DFT results

DD-r2SCANH with spin-orbit coupling gives Cs4MoO6 (space group C2) a bandgap difference (lowest direct − fundamental, DD-r2SCANH) of 0.00 eV.
DD-r2SCANH with spin-orbit coupling predicts that Li2CdGeS4 (space group Pmn21) has a bandgap difference (lowest direct − fundamental, DD-r2SCANH) of 0.00 eV.
DD-r2SCANH with spin-orbit coupling gives PbIF (space group P4/nmm) a bandgap difference (lowest direct − fundamental, DD-r2SCANH) of 0.00 eV.
DD-r2SCANH with spin-orbit coupling gives BiKP2O7 (space group P1) a bandgap difference (lowest direct − fundamental, DD-r2SCANH) of 0.10 eV.
DD-r2SCANH with spin-orbit coupling gives NaRbO (space group Cmcm) a bandgap difference (lowest direct − fundamental, DD-r2SCANH) of 0.12 eV.
DD-r2SCANH predicts that TiLi5P3 (space group Imm2) has a bandgap difference (lowest direct − fundamental, DD-r2SCANH) of 0.38 eV.
DD-r2SCANH with spin-orbit coupling gives SrBa2Cl6 (space group P-62m) a bandgap difference (lowest direct − fundamental, DD-r2SCANH) of 0.00 eV.
DD-r2SCANH with spin-orbit coupling predicts that Mg2BaF6 (space group Fd-3m) has a bandgap difference (lowest direct − fundamental, DD-r2SCANH) of 0.14 eV.
DD-r2SCANH predicts that chlorotrifluorosilane (space group R3m) has a bandgap difference (lowest direct − fundamental, DD-r2SCANH) of 0.05 eV.
DD-r2SCANH with spin-orbit coupling predicts that BaBeP2O7 (space group C2) has a bandgap difference (lowest direct − fundamental, DD-r2SCANH) of 0.27 eV.
DD-r2SCANH with spin-orbit coupling gives Y2NCl3 (space group Ibam) a bandgap difference (lowest direct − fundamental, DD-r2SCANH) of 0.04 eV.
DD-r2SCANH with spin-orbit coupling predicts that Sr2IrH5 (space group P4/nmm) has a bandgap difference (lowest direct − fundamental, DD-r2SCANH) of 0.00 eV.
DD-r2SCANH with spin-orbit coupling predicts that HfMoO7Te (space group P-1) has a bandgap difference (lowest direct − fundamental, DD-r2SCANH) of 0.05 eV.
DD-r2SCANH with spin-orbit coupling gives yttrium borate (space group C222_1) a bandgap difference (lowest direct − fundamental, DD-r2SCANH) of 0.02 eV.
DD-r2SCANH with spin-orbit coupling predicts that PbRb2O3 (space group Cmc2_1) has a bandgap difference (lowest direct − fundamental, DD-r2SCANH) of 0.01 eV.
DD-r2SCANH with spin-orbit coupling gives PTeO3F3 (space group Cc) a bandgap difference (lowest direct − fundamental, DD-r2SCANH) of 0.14 eV.
DD-r2SCANH predicts that anatase (titanium dioxide) has a bandgap difference (lowest direct − fundamental, DD-r2SCANH) of 0.34 eV.
DD-r2SCANH with spin-orbit coupling gives sodium bismuth fluoride (space group P3) a bandgap difference (lowest direct − fundamental, DD-r2SCANH) of 0.42 eV.
DD-r2SCANH with spin-orbit coupling gives Na2PbP4O12 (space group I4/mcm) a bandgap difference (lowest direct − fundamental, DD-r2SCANH) of 0.00 eV.
DD-r2SCANH with spin-orbit coupling gives tantalum dioxyfluoride (space group P3_121) a bandgap difference (lowest direct − fundamental, DD-r2SCANH) of 0.15 eV.
DD-r2SCANH with spin-orbit coupling gives LuCuO2 (space group R-3m) a bandgap difference (lowest direct − fundamental, DD-r2SCANH) of 0.13 eV.
DD-r2SCANH with spin-orbit coupling predicts that Al4SrTe7 (space group Pmn2_1) has a bandgap difference (lowest direct − fundamental, DD-r2SCANH) of 0.01 eV.
DD-r2SCANH predicts that Li4H7N3 (space group P1) has a bandgap difference (lowest direct − fundamental, DD-r2SCANH) of 0.21 eV.
DD-r2SCANH with spin-orbit coupling predicts that UKOF5 (space group I4mm) has a bandgap difference (lowest direct − fundamental, DD-r2SCANH) of 0.00 eV.
DD-r2SCANH with spin-orbit coupling predicts that Te3SeO8 (space group P-1) has a bandgap difference (lowest direct − fundamental, DD-r2SCANH) of 0.04 eV.
DD-r2SCANH with spin-orbit coupling gives BaAg2GeS4 (space group I-42m) a bandgap difference (lowest direct − fundamental, DD-r2SCANH) of 0.43 eV.
DD-r2SCANH with spin-orbit coupling predicts that Au3CoCl6 (space group C2/m) has a bandgap difference (lowest direct − fundamental, DD-r2SCANH) of 0.03 eV.
DD-r2SCANH with spin-orbit coupling gives protactinium oxytribromide (space group C2/m) a bandgap difference (lowest direct − fundamental, DD-r2SCANH) of 0.01 eV.
DD-r2SCANH with spin-orbit coupling gives VCuCs2Se4 (space group Fddd) a bandgap difference (lowest direct − fundamental, DD-r2SCANH) of 0.29 eV.
DD-r2SCANH with spin-orbit coupling gives Hf2PbSrO6 (space group R3) a bandgap difference (lowest direct − fundamental, DD-r2SCANH) of 0.11 eV.
DD-r2SCANH with spin-orbit coupling predicts that Ca2BrCl3 (space group I212121) has a bandgap difference (lowest direct − fundamental, DD-r2SCANH) of 0.00 eV.
DD-r2SCANH predicts that BeP2O6 (space group C2/c) has a bandgap difference (lowest direct − fundamental, DD-r2SCANH) of 0.00 eV.